[HISS] Ga4AlAs3Sb2 (R3m): calculated energy band gap = 0.79 eV
[DFT-r2SCAN] PdSi2 (Fm-3m): crystallographic density Dx = 5.626 g/cm^3, nearest-neighbor distance averaged over all atoms = 2.498 Å, a-axis length = 5.769 Å, mean Pd-site bond distance (CN = 8) = 2.498 Å